Simulation summary

When a surface Hf atom (bonded to H and 6 O; 1.6 Å below the adsorbate-free surface's top heavy atom; one of 2 alike) beside the adsorbed product of the step O-H* + SiH3(NSi2H6) → O-SiH3* + disilazane on monoclinic HfO$_2$($\bar{1}$11) hydroxylated to 2.3 bridged and 2.3 terminal OH groups/nm² (coverage 0.76 × 10¹⁴ cm⁻²) is calculated with r²SCAN ΔSCF on r²SCAN+rVV10 geometries (remark: its lab check passed, but had no case like this; its calibration, in a metal, may not carry over; the product may have lower forms; less sure for a transition metal in a compound), the E$_B$(Hf 4f7/2) (adsorbate-free surface E$_{vac}$ = 0, calibrated to one experimental line) is 21.27 eV.